Simulation summary

formula & symmetry & case & theory & d$_{NN}$(O–Se) at q = 0 [Å] & d$_{NN}$(O–Mg) at q = -2 [Å] \\
\hline
MgZn$_{7}$Se$_{8}$ & F$\bar{4}$3m, no. 216 & point defect $\mathrm{O_{i}}$, ordered alloy & r2SCAN & 1.84 & 1.96 \\